Calculated properties

At the PBE level, Bi2Cd2Ba2Te (space group R-3m) shows a volumetric mass density of 6.52 g/cm^3, an atomization energy per atom of 2.65 eV/atom and a density of states at the Fermi level of 0.05 per eV per atom.
At the r2SCAN+rVV10 level, CoTeBr (space group C2/m) shows a volumetric mass density of 6.36 g/cm^3, a ΔE vs. competing phases of 102 meV/atom and an atomization energy per atom of 3.30 eV/atom.
At the r2SCAN+rVV10 level, PtBeTe3 (space group R-3) shows a volumetric mass density of 7.61 g/cm^3, a ΔE vs. competing phases of 178 meV/atom, an atomization energy per atom of 3.74 eV/atom and a density of states at the Fermi level of 0.17 per eV per atom.
At the r2SCAN level, Mn12MgLu10C18 (space group I-43m) shows a volumetric mass density of 8.81 g/cm^3, a ΔE vs. competing phases of -10 meV/atom, an atomization energy per atom of 5.75 eV/atom and a density of states at the Fermi level of 0.10 per eV per atom.
According to r2SCAN+rVV10, MgNaAs (space group F-43m) has a volumetric mass density of 2.99 g/cm^3, a ΔE vs. competing phases of 82 meV/atom and an atomization energy per atom of 2.70 eV/atom.
At the r2SCAN level, Mn4SiSe2 (space group I4/mmm) shows a volumetric mass density of 4.53 g/cm^3, a ΔE vs. competing phases of 122 meV/atom and an atomization energy per atom of 3.79 eV/atom.
According to r2SCAN+U, V2LiF6 (space group P312) has a volumetric mass density of 3.79 g/cm^3 and a ΔE vs. competing phases of 17 meV/atom.
At the PBE+U level, VKF6 (space group R-3m) shows a volumetric mass density of 2.68 g/cm^3.
At the r2SCAN+rVV10 level, WVCa2O6 (space group P2_1/c) shows a volumetric mass density of 5.97 g/cm^3, a ΔE vs. competing phases of -21 meV/atom and an atomization energy per atom of 6.44 eV/atom.
At the r2SCAN level, Ac2AgKSe4 (space group R-3m) shows a volumetric mass density of 6.02 g/cm^3 and an atomization energy per atom of 4.34 eV/atom.
According to r2SCAN, WTaCsO6 (space group Ima2) has a volumetric mass density of 7.00 g/cm^3 and an atomization energy per atom of 6.47 eV/atom.
At the r2SCAN+rVV10 level, CsZn4P3 (space group R-3m) shows a volumetric mass density of 4.81 g/cm^3, a ΔE vs. competing phases of 30 meV/atom and an atomization energy per atom of 2.66 eV/atom.